First-principles data

At the harmonic transition-state theory on optB88-vdW//rev-vdW-DF2 level, SiF(CH₃)₂(a) → SiFCH₃(a) + CH₃(a) on the molybdenum (110) surface (remark: the same calculation in rev-vdW-DF2 missed its lab check on barriers) shows a log₁₀ of the forward rate constant kf (s⁻¹) at 200 °C of 7.3, a log₁₀ of the forward rate constant kf (s⁻¹) at 300 °C of 8.3, a log₁₀ of the forward rate constant kf (s⁻¹) at 400 °C of 9.0 and a log10 kb (s⁻¹ per site, unit coverages) at 300 °C of 6.4.
According to harmonic transition-state theory on rev-vdW-DF2, the surface step CH₃C(O)O* + O* → CH₂C(O)O* + OH* on the (101̄5) face of ruthenium (remark: this method missed its lab check on barriers; the barrier may be too low, as DFT didn't follow the whole path) has a lg(kf/s⁻¹) at 200 °C, site-normalised, unit coverages of -6.5, a lg(kf/s⁻¹) at 300 °C, site-normalised, unit coverages of -3.3, a lg(kf/s⁻¹) at 400 °C, site-normalised, unit coverages of -1.1 and a log10 kb (s⁻¹ per site, unit coverages) at 300 °C of 2.4.
According to harmonic transition-state theory on RPBE//rev-vdW-DF2, the reaction Rh(hfac)(CO)2* + O* → Rh(CF3C(O)CC(CF3)O)(CO)2* + OH* on Rh(211) (hfac: hexafluoroacetylacetonate) has a lg(kf/s⁻¹) at 200 °C, site-normalised, unit coverages of -15.5, a lg(kf/s⁻¹) at 300 °C, site-normalised, unit coverages of -10.8, a lg(kf/s⁻¹) at 400 °C, site-normalised, unit coverages of -7.5 and a log10 kb (s⁻¹ per site, unit coverages) at 300 °C of -14.6.